{"compound": "amorphous In2O3", "system": "H atom (of a hydroxyl; nearest O at 0.985 and 2.04 Å; its O has In at 2.24 Å (which has 6 O), In at 2.27 Å (6 O)) at interstitial H (charge -1; as a hydroxyl; nearest metals In at 2.6 Å, In at 2.7 Å, In at 3.0 Å, In at 3.1 Å and In at 3.2 Å)", "method": "LAK on r2SCAN geometries", "remark": "such values missed their lab check, which had only other elements; a learned potential made the glass; it may ionize in a larger cell; metals trap two of the electrons, and in HSE06 such forms are almost never as stable as charge +1; includes a lasting rearrangement of the glass", "²H quadrupolar coupling constant (C_Q) [MHz]": 0.239, "quadrupolar asymmetry": 0.03}
{"compound": "N dopant at the O site of amorphous In-Ga-O with cation ratio In:Ga = 1:2", "system": "O site with original O–Ga bond lengths of 1.88, 1.94, 2.03 and 2.07 Å, E_F at the CBM, referenced to ½N2 and ½O2", "method": "DD-PBE0", "remark": "a learned potential made the glass; not checked against measurements, and a related check on crystals missed; one site in one model", "formation energy of the defect in the +1 charge state [eV]": 6.51, "formation energy of the defect in the -1 charge state [eV]": 3.54}
{"compound": "Zr(0001) substrate with a pseudomorphic Ta coating", "method": "RPBE", "remark": "the same calculation in r2SCAN+rVV10 missed its lab check on wetting; the slab's magnetism may be an artefact; a layer relaxed to another structure in this method", "energy per atom for the first ML to go subsurface, under the outermost substrate layer [eV]": -0.48}
{"compound": "SiMe3(NEt2) adsorbed on bare Cu(111)", "system": "molecular adsorption, coverage 1.14 nm⁻²", "method": "vdW-DF2", "remark": "the same calculation in r2SCAN+rVV10 missed its lab check", "adsorption energy (negative if bound) [eV]": -0.59}
{"compound": "amorphous SiO2 with 4.1 Si-CH3 per nm²", "system": "C atom (in a molecule with no bond to the surface; bonded to 3 H and O; one of 3 alike) of intact adsorbed SiPh(OMe)3, coverage 0.69 per nm²", "method": "r2SCAN on r2SCAN+rVV10 geometries", "remark": "one small patch, and a learned potential made the glass", "ground-state partial charge on C from Bader analysis [e]": 0.54, "Q_Bader of C (final state, incl. core-hole charge) [e]": -0.56, "ΔN_Bader of the adsorbate (core-hole state minus ground state, overestimates charge transfer)": 0.04, "initial-state ΔBE(C 1s) range across like atoms (max − min) [eV]": 0.28}
{"compound": "reaction in water from reactants Si(NH2)2(NHSiH3)2 and H3PO4 to products SiH3(NH2) and Si(NH2)2(NHSiH3)(OP(O)(OH)2)", "system": "solutes in molecular (undissociated) form, 1 M in pure water, implicit solvation only", "method": "DLPNO-CCSD(T)/CBS//B3LYP-D4 plus ωB97M-V/SMD solvation", "remark": "checked against only a few measurements", "ΔG_rxn at 25 °C [kJ/mol]": -65.5}
{"compound": "the reaction SiFI3* → SiFI2* + I* on Si-terminated tetragonal MoSi2(112)", "method": "rev-vdW-DF2", "remark": "this method missed its lab check; an adsorbate has partly split", "intrinsic activation energy of the surface step, from the adsorbed reactant [eV]": 0.02}
{"compound": "Mo(110), with half a layer of O in threefold hollows (2×1)", "system": "C atom (in C6H15O3Si; bonded to 3 H and C; one of 3 alike) of reacted Si(OEt)4 (split into C6H15O3Si (on Mo and O) and C2H5O (on Mo)), coverage 0.89 per nm²", "method": "r2SCAN on r2SCAN+rVV10 geometries", "remark": "other products may be lower", "ground-state partial charge on C from Bader analysis [e]": 0.01, "initial-state ΔBE(C 1s) range across like atoms (max − min) [eV]": 0.34}
{"compound": "Cu substituting for one Si atom in the top layer of the Co/Si-terminated CoSi2(110) surface", "method": "rev-vdW-DF2", "Δz of Cu from the topmost clean-surface atoms (positive outward) [Å]": 0.09, "Cu displacement from the ideal lattice site [Å]": 0.15, "Cu–Co nearest-neighbour distance [Å]": 2.37, "Cu–Si nearest-neighbour distance [Å]": 2.58, "Bader charge on Cu [e]": 0.05, "maximum displacement of the host atoms [Å]": 0.17}
{"compound": "a-InGaZnO4 cooled at a rate of 270 × 10¹² K/s", "system": "In atom (bonded to 6 O at 2.08 to 2.53 Å), pristine structure from quench run 2", "method": "r²SCAN", "remark": "such values missed their lab check, which had only other elements; a learned potential made the glass", "indium-115 quadrupolar coupling C_Q [MHz]": -228, "quadrupolar asymmetry": 0.40}
{"compound": "TiO2:Be (rutile, 1 Be_Ti + 1 V_O in 12 f.u.)", "system": "minimum-energy configuration among those tried, relaxed to σ = 0, SG P1, ideal rutile axes a ≤ b, one domain, 0 K, constant strain", "method": "r2SCAN+rVV10 with PBEsol's Born charges and ε∞", "remark": "this method missed its lab check; the cell is polar, so this may be a frozen ferroelectric's response; undoped rutile TiO2 comes out much too soft", "directionally averaged static relative permittivity ε_r": 122, "zero-frequency relative permittivity along a": 87.9, "total (electronic + ionic) dielectric constant along b": 82.4, "static permittivity ε_c": 196}
{"compound": "wet-etch step in which aqueous HF2⁻ and NH4⁺ together break the Si-Ge bond of the SiGe model SiH2(GeH3)-GeH3", "system": "3 extra explicit H2O, [preassociated etchant] = 1 M, associative mechanism", "method": "PBE0-D3(BJ)/SMD//B3LYP-D4", "remark": "this method missed its lab check; rough, as its top isn't a saddle; ωB97M-V's barriers for Ge and SiGe are far above those from measured etch rates", "maximum Gibbs energy rise from the reactants or any minimum to a later transition state at 25 °C [kJ/mol]": 94.0, "log10 of the per-bond transition state theory rate in s⁻¹ at 25 °C with 1 M preformed etchant complex": -3.7}
{"compound": "clean Ru(0001) surface", "system": "iodoethane adsorbed, 1.01 nm² of surface per supercell", "method": "transition-state theory on rev-vdW-DF2//r2SCAN+rVV10", "remark": "this method missed its lab check on desorption", "activation energy for molecular desorption from the Arrhenius equation at 250 °C [eV]": 1.33, "log10 of the rate coefficient for molecular desorption in s⁻¹ at 150 °C": 0.5, "log10 of the rate coefficient for molecular desorption in s⁻¹ at 250 °C": 3.5, "log10 of the rate coefficient for molecular desorption in s⁻¹ at 350 °C": 5.5, "log10 of the rate coefficient for molecular desorption in s⁻¹ at 450 °C": 7.0}
{"compound": "an O vacancy with 2 N in place of 2 O beside it near the interface of amorphous SiO2 on amorphous InGaZnO4", "system": "1.2 Å into the amorphous InGaZnO4 from interface 2", "method": "TASK", "remark": "one site in one model; the glass itself may hold the carrier; the same calculation in HSE06 missed its lab check", "thermodynamic transition level ε(0/-2) relative to the valence band maximum of amorphous InGaZnO4 [eV]": 2.05}
{"compound": "the gas-phase ion-pair formation e⁻ + Ni(C2Me2)(CO)3 → Ni(C2Me2)(CO)2⁻ + CO⁺ + e⁻", "system": "C2Me2: 2-butyne", "method": "B2GP-PLYP-D3(BJ)//ωB97X-D3(BJ)", "remark": "not checked against measurements; the double hybrid and the other functionals disagree", "0 K thermochemical limit for the reaction [eV]": 15.35}
{"compound": "pristine Si(001)(2×1)", "system": "band of the Si-Si stretch of SiH2 bonded to Cl and Si (mixed with the motion of the slab's own bonds; one mode per cell) at the reacting site after the step SiH3Cl(g) → SiH2Cl* + H* (at the two atoms of one dimer (bare Si and bare Si)), computational cell 2.4 nm² in area", "method": "r2SCAN+rVV10", "remark": "not checked against measurements; this method's intensities are noisy on Si and Ge, and weak ones by twofold or more; the product may have lower forms", "IR band intensity per simulation cell (electric field along the surface normal) [km/mol]": 0.2}
{"compound": "α-Al2O3", "system": "Si-for-Al substitution, -1 charge state, 1 × 10²⁰ defects per cm³, excluding scattering by free carriers, isotropic average", "method": "r2SCAN + T-matrix and Boltzmann transport", "remark": "this method missed its lab check on dopants that give free carriers; the defect's scattering is probably a little low", "κ_L (300 K, defect IFC perturbation only) [W/(m·K)]": 28.5}
{"compound": "the reaction NiCp(NO)(g) + 5 SiH2Cl2(g) → NiSi2(s) + CpH(g) + 3 SiCl2(g) + 4 HCl(g) + NH3(g) + H2O(g)", "method": "rev-vdW-DF2", "remark": "this method missed its lab check, putting depositions too far uphill", "reaction energy (electronic) [eV]": 2.73, "ΔG_rxn (200 °C, each gas at 1 bar) [eV]": 0.22, "ΔG_rxn (300 °C, each gas at 1 bar) [eV]": -0.34, "ΔG_rxn (400 °C, each gas at 1 bar) [eV]": -0.89}
{"compound": "gaseous SiF(NH3)", "system": "name: amminefluorosilicon", "method": "ωB97M-V//ωB97X-D3(BJ)", "change in cation energy upon geometry optimization from the neutral structure [eV]": -0.13}
{"compound": "reaction chain-C6* → CCCC* + C2* on Si-terminated IrSi(011) (axes b < a < c)", "system": "chain-C6: a chain of bare carbon atoms", "method": "harmonic transition-state theory on r2SCAN+rVV10//rev-vdW-DF2", "remark": "the same calculation in rev-vdW-DF2 missed its lab check on barriers", "log10 of the rate constant of the forward reaction in s⁻¹ at 200 °C": -4.5, "log10 of the rate constant of the forward reaction in s⁻¹ at 300 °C": -1.5, "log10 of the rate constant of the forward reaction in s⁻¹ at 400 °C": 0.6, "log10 of the backward rate constant in site⁻¹ s⁻¹ at 300 °C and unit coverages": 1.5}
{"compound": "clean (001) surface of C54-type TiSi2", "system": "reaction HfCl4 → HfCl3* + Cl* at a full inhibitor layer of aniline (bound by aniline → C6H6N* + H*; 4.5 per nm²), surface cell area 1.57 nm², p = 10 Pa", "method": "transition-state theory on r2SCAN+rVV10", "remark": "not checked against measurements; from a constrained structure, not a true saddle; the inhibitors move aside, over an unknown barrier; the slab has a lower form; the top may be a constrained point on the way into the layer; with estimated vibrations", "log₁₀ of the Arrhenius prefactor for the surface reaction starting from the adsorbed state, in s⁻¹, at 250 °C": 13.5, "log10 of the rate constant from the adsorbed state in s⁻¹ at 250 °C": -11.7}
{"compound": "tetragonal P42/nmc phase of ZrO2 in which yttrium replaces 12.5% of the cations, filling consecutive cation planes normal to the polar phase's b axis one at a time, and 3.12% of the oxygen atoms are removed for charge balance", "system": "no applied stress or strain, modeled with a Zr28Y4O62 cell", "method": "GGA-PBEsol", "min(a_pc, b_pc, c_pc) [Å]": 5.118, "b_pc (a_pc ≤ b_pc ≤ c_pc) [Å]": 5.120, "longest pseudocubic lattice constant [Å]": 5.142}
{"compound": "amorphous form of AlOF", "system": "reaction Al* + 3 F* + HCOOH(g) → Al vacancy + AlF2(HCOO)(g) + HF(g) at a top Al atom (originally bonded to 4 F and 2 O), with surface reconstruction, 1.39 nm² surface cell", "method": "r2SCAN+rVV10", "remark": "this method missed its lab check on which materials etch; one site of one small amorphous model", "total reaction energy per atom removed [eV]": 5.23}
{"compound": "gas-phase ligand exchange CoCp2 + AlH3 → CoHCp + AlH2Cp", "method": "ωB97X-D3(BJ)", "d(Co–H) of the new bond in the first product [Å]": 1.57, "MBO(Co–H) for the new bond in the first product": 0.98, "Hirshfeld charge q(Co) in the first product [e]": 0.26, "length of the newly formed Al–C bond in the second product [Å]": 2.23, "Mayer's bond order for the new aluminum-carbon bond in the second-listed product": 1.88, "Hirshfeld charge of the aluminum atom in the second product [e]": 0.40}